Calculated properties

amorphous mixed oxide of indium, gallium and zinc in the atomic proportions 2:3:1, nearest metal to an H on metal at an O vacancy holding two H (charge 0) / DFT-r2SCAN (remark: such values missed their lab check; a learned potential made the glass; some sites include a lasting rearrangement of the glass) / mean absolute ⁷¹Ga NQCC (C_Q) across 9 sites where that atom is Ga: 18.7 MHz / magnitude of the weakest ⁷¹Ga NMR quadrupolar coupling C_Q among 9 such Ga sites: 7.1 MHz / magnitude of the strongest ⁷¹Ga NMR quadrupolar coupling C_Q among 9 such Ga sites: 29.3 MHz / SD (1σ) of absolute ⁷¹Ga C_Q values (9 Ga sites): 6.8 MHz